We ran DFT-HSE06 on a hydrogen interstitial paired with a magnesium-on-aluminum substitution in theta-Al2O3 (charge +1, spin 1/2, on the Al site with 6 O at a mean 1.93 Å, about C1 symmetry, nucleus: Al with 6 O at 1.87 to 1.98 Å, 1.98 Å from the atom with the most spin) (remark: HSE06, which gave the structure, may spread the hole too far; the isotropic part lacks core polarization) and found that its principal ²⁷Al hyperfine value (smallest in size) is -13.0 MHz, its principal ²⁷Al hyperfine value (middle in size) is -16.0 MHz and its principal ²⁷Al hyperfine value (largest in size) is -16.0 MHz.
We ran DFT-HSE06 on a nitrogen vacancy paired with a gallium-on-aluminum substitution in w-AlN (charge -2, spin 1/2, about Cs symmetry, nucleus: Al with 4 N at 1.86 to 1.90 Å, 5.25 Å from the atom with the most spin, mean of 2 alike) (remark: the isotropic part lacks core polarization) and found that its principal ²⁷Al hyperfine value (smallest in size) is 24.7 MHz, its principal ²⁷Al hyperfine value (middle in size) is 24.9 MHz and its principal ²⁷Al hyperfine value (largest in size) is 29.6 MHz.